Task: estimate the GFN1-xTB (tight binding) result for In5Al2P2As5 (R3m) (-1% uniaxial strain along [0001]).
Answer: energy difference ΔE with respect to the unstrained lattice 0.508 meV atom⁻¹ and uniaxial tensile stress (negative in compression) -0.624 GPa

Q: What does MACE-MPA-0 (machine-learned potential) give for HfTiN2O (Cm, monoclinic) ([100]–[010] shear strain: +3.38%)?
A: The energy difference ΔE with respect to the unstrained lattice is 4.778 meV atom⁻¹ and the shear component of the stress tensor is 4.062 GPa.

Task: estimate the MEAM (force field) result for MnNi3 (P4/mmm, tetragonal) (+1.6% uniaxial deformation along [001], cell otherwise fixed).
Answer: energy difference ΔE with respect to the unstrained lattice 2.044 meV atom⁻¹ and uniaxial tensile stress (negative in compression) 3.577 GPa

Task: estimate the SevenNet-0 (machine-learned potential) result for Fe4PtNi5 (P2/m, monoclinic) ((100) plane strained biaxially by -3%).
Answer: energy difference ΔE with respect to the unstrained lattice 20.67 meV atom⁻¹ and average in-plane stress (tensile positive) -9.471 GPa